Simulation summary

When CsLaTa<sub>2</sub>O<sub>7</sub> (cesium lanthanum tantalum oxide) (P4/mmm) is calculated with r2SCAN+rVV10, the calculated density is 7.26 g/cm3 and the E<sub>coh</sub> is 7.05 eV per atom.
We ran r2SCAN on intermetallic CsCr<sub>3</sub>Bi<sub>5</sub> (Amm2) and found that its calculated density is 7.79 g/cm3, its energy relative to competing phases is 77 meV per atom, its E<sub>coh</sub> is 2.55 eV per atom and its Fermi-level density of states is 0.53 per eV per atom.
We ran r2SCAN+rVV10 on Sn<sub>9</sub>Si<sub>16</sub>O<sub>30</sub>S<sub>20</sub> (C2) and found that its calculated density is 3.21 g/cm3 and its E<sub>coh</sub> is 5.40 eV per atom.
In the lab, TlSbS2 (P-1) shows a density of 5.79 g/cm³ (weissbergite). We ran r2SCAN on weissbergite (thallium antimony sulfide) and found that its calculated density is 5.79 g/cm3, its energy relative to competing phases is -28 meV per atom and its E<sub>coh</sub> is 3.05 eV per atom.
When intermetallic ThOs<sub>2</sub> (Fd-3m) is calculated with r2SCAN, the calculated density is 17.86 g/cm3, the E<sub>coh</sub> is 7.64 eV per atom and the Fermi-level density of states is 0.766 per eV per atom.
In the lab, LiCl (NaCl type, Fm-3m) shows a cohesive energy of 3.58 eV per atom. In the lab, LiCl (rock-salt, Fm-3m) shows a density of 2.07 g/cm³. When LiCl (lithium chloride) (Pm-3n) is calculated with PBE, the calculated density is 1.35 g/cm3 and the E<sub>coh</sub> is 3.36 eV per atom.
We ran r2SCAN on V<sub>2</sub>OsSi (vanadium osmium silicide) (Ama2) and found that its calculated density is 10.33 g/cm3, its E<sub>coh</sub> is 6.09 eV per atom and its Fermi-level density of states is 0.51 per eV per atom.
In experiments on MnS2 (Pa-3), the density is 3.46 g/cm³. When hauerite (manganese disulfide) (Pa-3) is calculated with r2SCAN, the calculated density is 3.56 g/cm3, the energy relative to competing phases is 64 meV per atom and the E<sub>coh</sub> is 3.76 eV per atom.
We ran r2SCAN on Hf<sub>4</sub>Ir<sub>7</sub>Si<sub>6</sub> (hafnium iridium silicide) (Im-3m) and found that its calculated density is 14.28 g/cm3, its energy relative to competing phases is -26 meV per atom, its E<sub>coh</sub> is 7.12 eV per atom and its Fermi-level density of states is 0.20 per eV per atom.
When SnSi2S6 (Fdd2) is calculated with r2SCAN+rVV10, the calculated density is 2.70 g/cm3, the energy relative to competing phases is 35 meV per atom and the E<sub>coh</sub> is 4.15 eV per atom.
When Li<sub>2</sub>PbGeI<sub>6</sub> (P-1) is calculated with r2SCAN, the calculated density is 4.68 g/cm3, the energy relative to competing phases is 60 meV per atom and the E<sub>coh</sub> is 2.56 eV per atom.
When AgNiF<sub>3</sub> (silver nickel fluoride) (Imm2) is calculated with r2SCAN+U, the calculated density is 5.89 g/cm3 and the energy relative to competing phases is 9 meV per atom.
When MgZn<sub>3</sub>Te<sub>4</sub> (magnesium zinc telluride) (Pmn2<sub>1</sub>) is calculated with r2SCAN+rVV10, the calculated density is 5.16 g/cm3, the energy relative to competing phases is 17 meV per atom and the E<sub>coh</sub> is 2.75 eV per atom.
Experiment gives Sb2Te3 (R-3m) a density of 6.44 g/cm³ (298 K) and a cohesive energy of 2.53 eV per atom (heats of formation). When Sb<sub>2</sub>Te<sub>3</sub> (antimony telluride) (I-43d) is calculated with r2SCAN+rVV10, the calculated density is 5.11 g/cm3, the energy relative to competing phases is 169 meV per atom and the E<sub>coh</sub> is 2.58 eV per atom.
As measured, Na4FeO3 (Cc) has a density of 2.75 g/cm³ (single crystal). When Na4FeO3 (Cc) is calculated with r2SCAN, the calculated density is 2.75 g/cm3, the energy relative to competing phases is 62 meV per atom and the E<sub>coh</sub> is 3.61 eV per atom.
When antiperovskite Ba<sub>3</sub>SnO is calculated with HSE06, the calculated density is 5.57 g/cm3 and the energy relative to competing phases is -52 meV per atom.
We ran r2SCAN on CrWO<sub>3</sub>F<sub>3</sub> (R3) and found that its calculated density is 5.40 g/cm3, its energy relative to competing phases is 1 meV per atom and its E<sub>coh</sub> is 5.53 eV per atom.
In experiments on Hg3O2(SO4) (P3121), the density is 8.52 g/cm³ (X-ray). We ran r2SCAN+rVV10 on Hg<sub>3</sub>O<sub>2</sub>(SO<sub>4</sub>) (basic mercuric sulfate) (P-1) and found that its calculated density is 8.59 g/cm3, its energy relative to competing phases is -43 meV per atom and its E<sub>coh</sub> is 3.18 eV per atom.
We ran r2SCAN+D4 on YNbN<sub>2</sub>I<sub>2</sub> (C2/m) and found that its calculated density is 5.07 g/cm3.
When CsRbAu2 (P4/mmm) is calculated with PBE, the calculated density is 6.48 g/cm3, the energy relative to competing phases is 1 meV per atom and the E<sub>coh</sub> is 2.19 eV per atom.
We ran r2SCAN on InOsO<sub>4</sub> (indium osmium oxide) (P-42<sub>1</sub>m) and found that its calculated density is 8.64 g/cm3, its energy relative to competing phases is 7 meV per atom and its E<sub>coh</sub> is 5.05 eV per atom.
We ran r2SCAN on intermetallic YNi<sub>2</sub>Cu<sub>3</sub> (P6/mmm) and found that its calculated density is 7.91 g/cm3, its energy relative to competing phases is -2 meV per atom, its E<sub>coh</sub> is 4.43 eV per atom and its Fermi-level density of states is 0.35 per eV per atom.
We ran r2SCAN on AlHTe (R-3) and found that its calculated density is 3.39 g/cm3, its energy relative to competing phases is 52 meV per atom and its E<sub>coh</sub> is 3.02 eV per atom.
We ran r2SCAN on NaMgH<sub>3</sub> (sodium magnesium hydride) (R-3c) and found that its calculated density is 1.51 g/cm3, its energy relative to competing phases is -20 meV per atom and its E<sub>coh</sub> is 2.25 eV per atom.